We ran GW (G0W0 from PBE) on Ag2BiO3 (Pnn2) and found that its calculated gap between filled and empty levels is 1.118 eV. We ran optPBE-vdW on SnGe14Si (R3m) and found that its calculated gap between filled and empty levels is 0.000 eV. We ran vdW-DF2 on substitutional As on the Se site (As<sub>Se</sub>) in Cu2 Ge1 Hg1 S2 Se2 (C2, No. 5) (1/8 substitution) and found that its calculated gap between filled and empty levels is 0.000 eV. We ran DD-RSH-CAM on substitutional Al on the Zn site (Al<sub>Zn</sub>) in Cs2 P2 Se6 Zn1 (P-1, No. 2) (1/4 substitution) and found that its calculated gap between filled and empty levels is 1.763 eV, its net spin moment of the cell is 1 μB and its largest spin moment on one atom is 0.250 μB. When substitutional Cu on the Mo site (Cu<sub>Mo</sub>) in Mo2 O8 Zr1 (P-3m1, No. 164) (16.7% Cu-doped) is calculated with HSE06+D3(BJ), the calculated gap between filled and empty levels is 1.692 eV, the net spin moment of the cell is 5 μB and the largest spin moment on one atom is 1.329 μB. When substitutional Sc on the Ca site (Sc<sub>Ca</sub>) (site 2 of 2) in As2 Ca3 P1 (P-62m, No. 189) (1/18 substitution) is calculated with HSE, the calculated gap between filled and empty levels is 0.000 eV. When substitutional C on the N site (C<sub>N</sub>) (site 3 of 4) in In1 N7 Sc6 (I4/mmm, No. 139) (14.3% C-doped) is calculated with CAM-B3LYP (remark: doubtful: the moment doesn't fit the electron count, so bands are partly filled on this k-mesh), the calculated gap between filled and empty levels is 0.000 eV, the net spin moment of the cell is 0.750 μB and the largest spin moment on one atom is 0.222 μB. We ran HSE on substitutional Nb on the Ge site (Nb<sub>Ge</sub>) in chalcopyrite ZnGeP<sub>2</sub> (1/8 substitution) and found that its calculated gap between filled and empty levels is 0.871 eV, its net spin moment of the cell is 1 μB and its largest spin moment on one atom is 0.605 μB.